Simulation summary

| formula | system | functional | remark | result |
|---|---|---|---|---|
| hydroxylated monoclinic HfO2(-111), with 2.3 terminal OH and 2.3 bridging OH per nm² | reaction O-H* + O-Mg(C5H5)* → (O)2Mg* + CpH (later ligand exchange; following O-H* + MgCp2 → O-Mg(C5H5)* + CpH; the grafted Mg is bonded to two O and one OH of the surface), 1.31 nm² cell | transition-state theory on r²SCAN+rVV10 | this method missed its lab check on barriers; the products lie above the transition state | log10 of the rate constant of crossing the barrier in s⁻¹ (100 °C) -3.7; log10 of the rate constant of crossing the barrier in s⁻¹ (200 °C) -0.3; log10 of the rate constant of crossing the barrier in s⁻¹ (300 °C) 1.8; log10 of the rate constant of crossing the barrier in s⁻¹ (400 °C) 3.3 |
| Cu(100) (clean surface) | C atom (bonded to O and Mo; one of 4 alike) of intact adsorbed Mo(CO)6, coverage 0.99 per nm² | r²SCAN+rVV10 | at best metastable, as a reacted form is lower | bond length C-O 1.14 Å; bond length C-Mo 2.00 Å; height above the adsorbate-free surface's top heavy atom 3.9 Å |
| extra Sc atom in FSG dielectric (SiOF) (7% F) | charge +2, Fermi level at mid-gap, mean over cells' lowest sites | r²SCAN+rVV10 on r²SCAN geometries | not checked against measurements; the glass is a bond-switching model | solution energy (against bulk Sc) 0.03 eV; solution energy (against a free Sc atom) -4.17 eV |
| SiO2 on GaN(1-100) | Si atom (bonded to 2 O at 1.61 to 1.68 Å, 1 N at 1.80 Å and 1 Si at 2.48 Å; 1.4 Å from the defect's centre; 0.8 Å into the amorphous SiO2 from the interface) at an O vacancy (charge 0; 1.4 Å into the amorphous SiO2 from the interface) in a stack | HSE06 ΔSCF | atoms' shifts narrowly missed their lab check; one small model of the interface; the frozen core made Si's shifts 12% too large in test molecules | core-level Si 2p binding-energy shift (relative to the mean line inside the amorphous SiO2 without the defect) -1.29 eV |